PET-OMat-S (machine-learned potential) predicts that Re6Fe6AlGa3 (space group Fmm2) has an elastic Debye temperature of 310.7 K.

SevenNet-l3i5+D3(BJ) (machine-learned potential) predicts that Ba2Sr4TiO8 (space group I4/mmm) has an elastic Debye temperature of 395.6 K.

PBEsol gives Zr2NiCu (space group P21/m) an elastic Debye temperature of 313.6 K.

MACE-MPA-0 (machine-learned potential) predicts that WPt2Si3 (space group Pmc21) has an elastic Debye temperature of 357.4 K.

PBEsol gives LaFe2AsN (space group Cmcm) an elastic Debye temperature of 459.3 K.

PET-MAD-S 1.6 (machine-learned potential) predicts that Sb6TeSe3 (space group Pm) has an elastic Debye temperature of 179.0 K.

PBEsol predicts that Ca3Ag3As2P (space group P-62m) has an elastic Debye temperature of 336.1 K.

PET-OMat-S (machine-learned potential) predicts that Ca3In2As4 (space group C2/m) has an elastic Debye temperature of 242.4 K.

PBEsol gives RuPtO4 (space group P21/c) an elastic Debye temperature of 466.7 K.

PET-OMAD-S (machine-learned potential) predicts that Mg2Cd4S5Te (space group Cm) has an elastic Debye temperature of 221.1 K.

SevenNet-0 (machine-learned potential) predicts that Sc2Cu6Ge (space group C2/m) (remark: doubtful: it relaxed to a cell whose proportions differ from the given one's by over 8%) has an elastic Debye temperature of 259.2 K.

PBEsol predicts that Ti2TaCo3 (space group Imma) has an elastic Debye temperature of 384.7 K.

MACE-MPA-0 (machine-learned potential) gives lanthanum lutetium oxide (LaLuO3) (space group C2/m) an elastic Debye temperature of 280.7 K.

PET-MAD-S 1.6 (machine-learned potential) gives Hf3ZrSe6 (space group R-3) an elastic Debye temperature of 281.1 K.

PET-OMat-S (machine-learned potential) gives Y5W2S12 (space group C2/m) an elastic Debye temperature of 289.9 K.

MACE-MPA-0 (machine-learned potential) predicts that CuAu3Li16 (space group I4/m) has an elastic Debye temperature of 217.9 K.

CHGNet 0.3.0 (machine-learned potential) gives KNa3H4 (space group Pm-3m) an elastic Debye temperature of 340.1 K.

PBEsol gives KLi2AsBr6 (space group R-3) an elastic Debye temperature of 160.4 K.

PET-OMat-S (machine-learned potential) predicts that VMoSi4 (space group Cmme) has an elastic Debye temperature of 705.1 K.

PET-OMat-S (machine-learned potential) gives Ru3WNi2Cu2Al8 (space group Fmmm) an elastic Debye temperature of 410.8 K.

PBEsol predicts that Li2HgSnS3Te (space group Cm) has an elastic Debye temperature of 199.8 K.

MACE-MPA-0 (machine-learned potential) predicts that ZrPd3Hg4 (space group I4/mmm) has an elastic Debye temperature of 169.9 K.

optPBE-vdW gives SrCaAg (space group I4mm) an elastic Debye temperature of 178.3 K.

EAM (force field) predicts that TiPtCoCu (space group P21/m) has an elastic Debye temperature of 265.4 K.